pristine surface of amorphous Al₂O₃, S atom (bonded to H and C, and to Al of the surface) of intact adsorbed EtSH, 0.90 nm⁻² coverage by r2SCAN ΔSCF on r2SCAN+rVV10 geometries (remark: its lab check passed, but had no case like this; one small patch, and a learned potential made the glass; at best metastable, as a reacted form is lower) → S 2p3/2 core-level binding energy (CLBE, from the surface's pre-adsorption vacuum level, aligned to one measured peak) 170.36 eV
a-HfO₂ with OH coverage of 6.7 nm⁻², S atom (in a molecule with no bond to the surface; bonded to 2 C) of intact adsorbed thiophene, 0.84 nm⁻² coverage by HSE06 ΔSCF on r2SCAN+rVV10 geometries (remark: its lab check passed, but had no case like this; one small patch, and a learned potential made the glass) → S 2p3/2 core-level binding energy (CLBE, from the surface's pre-adsorption vacuum level, aligned to one measured peak) 168.92 eV
clean β-Ga₂O₃(010) surface, S atom (bonded to H and C, and to Ga of the surface; donating an H bond to O) of intact adsorbed EtSH, 0.73 nm⁻² coverage by PBEsol ΔSCF on r2SCAN+rVV10 geometries (remark: its lab check passed, but had no case like this; the surface is metastable, as it has a lower form; at best metastable, as a reacted form is lower) → S 2p3/2 core-level binding energy (CLBE, from the surface's pre-adsorption vacuum level, aligned to one measured peak) 169.63 eV
bare Cu(111) surface, S atom (bonded to C and S, and to Cu of the surface; one of 2 alike) of intact adsorbed Me2S2, 1.14 nm⁻² coverage by RPBE ΔSCF on r2SCAN+rVV10 geometries (remark: its lab check passed, but had no case like this; at best metastable, as a reacted form is lower) → S 2p3/2 binding energy (referenced to the Fermi level, calibrated to one measured line) 163.47 eV
bare Pt(111) surface, S atom (bonded to H and C, and to Pt of the surface) of intact adsorbed EtSH, 0.94 nm⁻² coverage by r2SCAN ΔSCF on r2SCAN+rVV10 geometries (remark: its lab check passed, but had no case like this) → S 2p3/2 binding energy (referenced to the Fermi level, calibrated to one measured line) 163.48 eV
hydroxylated α-cristobalite SiO₂(101) (single silanols, 4.9 OH/nm²), S atom (in C8H21HfN2S; bonded to H and Hf; accepting an H bond from O) of the adsorbed product of the step O-Hf(NEt2)3* + H2S → O-Hf(NEt2)2(SH)* + HNEt2 (earlier: Hf(NEt2)4 binds at O-H and loses NEt2 as HNEt2), 0.61 nm⁻² coverage by r2SCAN ΔSCF on r2SCAN+rVV10 geometries (remark: its lab check passed, but had no case like this; the product may have lower forms) → S 2p3/2 core-level binding energy (CLBE, from the surface's pre-adsorption vacuum level, aligned to one measured peak) 167.44 eV
AlN(0001), with three F for every four top Al atoms, S atom (bonded to 2 H, and to Al of the surface; donating 2 H bonds to F) of intact adsorbed H2S, coverage 1.00 per nm² by HSE06 ΔSCF on r2SCAN+rVV10 geometries (remark: its lab check passed, but had no case like this; the slab has an unscreened polarization field; the slab's own field lowers the top's lines by roughly 0.55 eV against the substrate's; a bond of the surface opens) → S 2p3/2 core-level binding energy (CLBE, from the surface's pre-adsorption vacuum level, aligned to one measured peak) 170.23 eV